[r2SCAN] Pt2Cu5Ni (space group #139): volume = 12 Å³/atom
[revM11] SbNO (space group #24): computed smallest direct gap = 7.893 eV
[rVV10] WMoSe2S2 (space group #1): energy of formation = -0.7 eV/atom
[optB88-vdW] NbSi (space group #62): density of states within about 0.2 eV of the Fermi level = 0.577 states/eV per atom
[AM05] YCd2AsO6 (space group #146): computed band gap = 1.9 eV
[r2SCAN] GeSi5 (space group #44), at the lattice parameters of SnSi5: mean distance to the nearest neighbour = 2.422 Å, mean distance from the Ge site to its 4 nearest neighbours = 2.463 Å
[r2SCAN] CaVNiAs2 (space group I-4m2), on the lattice of SrVNiAs2: lowest optical phonon at the zone centre (negative if imaginary) = 75.30 cm⁻¹
[LDA] Ca2La4Mn2ON (space group #139): density of states within about 0.2 eV of the Fermi level = 1.193 states/eV per atom, spin polarisation near the Fermi level = -24.21 %, largest spin moment on one atom = 3.733 μB